{"formula": "hexagonal Gd3WO6Cl3", "sg": "P63/m", "xc": "r2SCAN meta-GGA", "heat of formation [eV per atom]": -3.1}
{"formula": "tetragonal Cs2BeMn2S4", "sg": "P42/nnm", "xc": "r2SCAN+rVV10", "mass density [g cm⁻³]": 3.78, "cohesive energy per atom [eV per atom]": 4.05}
{"formula": "tetragonal W2CuAl2", "sg": "I4/mmm", "xc": "r2SCAN meta-GGA", "average volume per atom [Å³/atom]": 15}
{"formula": "trigonal FePdCu", "sg": "P3m1", "xc": "r2SCAN meta-GGA", "average volume per atom [Å³/atom]": 13}